Simulation summary

## clean InP(001)-(2×4) with surface heterodimers, neutral Zn atom on In's site, 2.77 nm² cell
RPBE//r2SCAN+rVV10 results
remark: r2SCAN+rVV10 missed its lab check; includes a rearrangement of the surface
segregation energy from the sixth atomic layer to the second atomic layer (a fourfold site next to one cation) (negative if favourable): -0.10 eV